Task: estimate the PBEsol ΔSCF on r2SCAN+rVV10 geometries result for a surface Zr atom (bonded to 6 O, and to Cl of the adsorbate; 1.5 Å below the adsorbate-free surface's top heavy atom) beside reacted SiMe3Cl (split into C3H9Si (on O) and Cl (on Zr)) on monoclinic ZrO$_2$($\bar{1}$11) hydroxylated to 4.5 bridged OH groups/nm² (θ = 0.75 nm⁻²) (remark: its lab check passed, but had no case like this; other products may be lower; less sure for a transition metal in a compound).
Answer: ΔE$_B$(Zr 3d5/2) relative to the substrate line -0.25 eV